Crystal	Symmetry	Case	Method	Remark	Result
TaWS3Te	P3m1, #156	chlorine at the sulfur position (Cl_S) (site 3 of 3), 16.7% Cl-doped	rev-vdW-DF2	doubtful	density of electronic states g(E) within roughly 0.4 eV on either side of the Fermi level 0.218 states/eV per atom
Cu2STe	P4mm, #99	nanosheet, layer count 4	PBE+D3(BJ)	-	density of electronic states g(E) within roughly 0.2 eV on either side of the Fermi level 0.617 states/eV per atom
antifluorite dilithium selenide	-	iodine at the selenium position (I_Se), site fraction 1/16	DFT (LDA)	doubtful	net spin magnetic moment per cell 0.066 Bohr magnetons; largest on-site spin moment 0.001 Bohr magnetons
Sn2GeSTe2	P3m1, #156	bismuth at the germanium position (Bi_Ge), site fraction 1/4	DFT (LDA)	doubtful: it includes the strain energy of another functional's geometry	ΔE_sub 0.38 eV
Zn2SSe	P-4m2	neutral Zn interstitial, 32-atom cell, from the pure elements	DFT-PBE	-	formation enthalpy 3.06 eV
V4Co3Ni5Sn4	P-43m	-	SCAN	doubtful: it includes the strain energy of another functional's geometry	E_form -0.14 eV atom⁻¹
Ba2LaTaO6	C2/m, #12	-	DFT-PBE	-	minimum distance between any two atoms 2.022 Å
2H-gallium monosulfide	-	nanosheet, layer count 4	DFT (r2SCAN)	-	electron affinity 3.94 eV